{"formula": "Cs2NaCmCl6", "sg": "Fm-3m", "xc": "r²SCAN+rVV10", "cell volume per atom [Å3/atom]": 31.1}